Crystal & Case & Functional & Remark & log10 of the barrier-crossing rate in s⁻¹ per vacant site from the gas phase at 100 °C and 1 Torr & log10 of the barrier-crossing rate in s⁻¹ per vacant site from the gas phase at 200 °C and 1 Torr & log10 of the barrier-crossing rate in s⁻¹ per vacant site from the gas phase at 300 °C and 1 Torr & log10 of the barrier-crossing rate in s⁻¹ per vacant site from the gas phase at 400 °C and 1 Torr & Common logarithm of the rate coefficient in s⁻¹ for reaction from the adsorbed state at T = 100 °C & Common logarithm of the rate coefficient in s⁻¹ for reaction from the adsorbed state at T = 200 °C \\
\hline
(101) surface of α-cristobalite SiO2 with 4.9 Q³ silanols per nm² & reaction O-BCl(OH)* + H2O → O-B(OH)2* + HCl (co-reactant's ligand exchange; following O-H* + BCl3 → O-BCl2* + HCl and then O-BCl2* + H2O → O-BCl(OH)* + HCl; the grafted B is bonded to one O of the surface), 1.63 nm² supercell & transition-state theory on RPBE//r²SCAN+rVV10 & r2SCAN+rVV10 missed its lab check on barriers & -1.1 & -0.6 & -0.3 & 0.0 & 5.7 & 7.1 \\